Computed values

According to DFT-PBEsol, antimony incorporated on the silicon sublattice in β-Si3N4 (P63/m, no. 176) (charge -1, Sb relaxed off the site, like an interstitial beside a vacancy) (remark: its small supercell probably lowers the symmetry) has a shortest Sb–N distance among the neighbors of Sb and of its initial site of 2.06 Å, a Sb–N bond-stretching force constant (closest N atom among the neighbours of Sb and of its original site) of 11.4 eV/Å², a length of each of the 2nd through 3rd shortest Sb–N contacts, counting neighbors of Sb and of its unrelaxed position of 2.08 Å, a Sb–N stretching force constant for the 2nd to 3rd nearest N atoms among the neighbors of Sb and of its initial site of 10.5 eV/Å², a d(Sb–N) for the 4th closest N atom among the neighbours of Sb and of its initial site of 3.51 Å and a Sb–N bond-stretching force constant (4th closest N atom among the neighbours of Sb and of its original site) of -0.8 eV/Å².